Crystal, Theory, Remark, "log10(k1/s⁻¹), forward step, T = 200 °C", "log10(k1/s⁻¹), forward step, T = 300 °C", "log10(k1/s⁻¹), forward step, T = 400 °C", "log10 of the reverse rate coefficient in s⁻¹ per surface site at 300 °C, for unit coverages of the reacting species"
Mo(C2H4)F4(a) → MoF4(a) + C2H4(a) on the molybdenum (110) surface, harmonic transition-state theory on r2SCAN+rVV10//rev-vdW-DF2, the same calculation in rev-vdW-DF2 missed its lab check on barriers; the saddle has no imaginary mode on a rigid slab, 6.0, 7.3, 8.1, 2.0